Calculated properties

Compound, Symmetry, System, Functional, Remark, A_iso(⁸⁹Y) [MHz], Anisotropic ⁸⁹Y hyperfine parameter b (A∥ = a + 2b) [MHz]
cubic yttrium(III) oxide, "Ia-3, cubic", "Ti-for-Y substitution, charge +2, spin 1/2, on the Y site with 6 O at a mean 2.28 Å, about C1 symmetry, nucleus: Y with 6 O at 2.21 to 2.40 Å, 2.25 Å from the atom with the most spin", r2SCAN on HSE06 geometries, the isotropic part lacks core polarization, 8.33, 0.18